Simulation summary

SiO2 (amorphous, ordinary density, from bond switching), reaction Si-O + HCl → Si-Cl + H-O of one molecule with one Si-O bond, at the bond with the lowest transition state found
functional: rev-vdW-DF2 on r²SCAN+rVV10 geometries
remark: barely checked against measurements; the glass is a bond-switching model; probably about 0.2 eV too low, to judge by coupled cluster on molecules; the attacked bond doesn't fully break
Ea (from the molecule's lowest state next to the bond): 0.53 eV